DFT results

According to r2SCAN-D4//ωB97X-D3(BJ) (ωB97X-V for some structures), the gas-phase oxidative addition Ru(C6H6) + CH4 → RuH(C6H6)(CH3) (remark: the same calculation in ωB97M-V missed its lab check on activation energies; spin-contaminated; a lower saddle may exist; a far lower saddle may exist) has an enthalpy of the singlet transition state for step 1 of 2 relative to the separated reactants at 298 K of -0.9 kJ mol⁻¹.